Computed values

Crystal & Symmetry & System & Theory & Remark & Result \\
\hline
tetragonal Pd5Cu2Sb(100) & I4/mmm & t_film = 4.0 Å & r2SCAN+SOC & doubtful & density of states within about 0.2 eV of the Fermi energy 0.610 states/eV per atom \\
BaSrBiAt & R3m & (11-20) surface, 7.5 Å film & rMS-RPBEl & - & E_vac − E_VBM 3.11 eV \\